According to r2SCAN meta-GGA, an ordered substitutional alloy with Zn occupying 1/16 of the Mo sites in Mo in Im-3m (Mo15Zn cell in Pm-3m, no net charge) has a mean lattice constant a (of the host's cell) of 3.145 Å.
According to RPBE, an ordered substitutional alloy with Ga occupying 1/16 of the Ge sites in Ge in Fd-3m (charge-neutral Ge15Ga cell with F-43m symmetry) has a mean lattice constant a (of the host's cell) of 5.814 Å.
According to GGA-PBEsol, an ordered alloy with Mo on 1 of 16 W sites in W in Im-3m (neutral W15Mo cell of symmetry Pm-3m) has a mean lattice constant a (of the host's cell) of 3.152 Å.
According to GGA-PBEsol, an ordered substitutional alloy with Be occupying 1/8 of the In sites in InP in F-43m (charge-neutral In7BeP8 cell with F-43m symmetry) has a mean lattice constant a (of the host's cell) of 5.757 Å.
At the GGA-PBEsol level, an ordered substitutional alloy with B occupying 1/2 of the Al sites in AlN in P6_3mc (wz-AlBN2, charge-neutral, SG Cm, B in fully occupied (0001) layers) (remark: B has broken a bond, so the cell is no longer wurtzite) shows a mean lattice constant a (of the host's cell) of 2.713 Å, a mean lattice constant b (of the host's cell) of 3.134 Å, a mean lattice constant c (of the host's cell) of 4.829 Å, a mean cell angle α (of the host's cell) of 102.28 degrees and a mean cell angle γ (of the host's cell) of 115.65 degrees.
At the RPBE level, an ordered alloy with Ti on 1 of 16 Ru sites in Ru in P63/mmc (neutral Ru15Ti cell of symmetry P-6m2) shows a mean lattice constant a (of the host's cell) of 2.739 Å and a mean lattice constant c (of the host's cell) of 4.336 Å.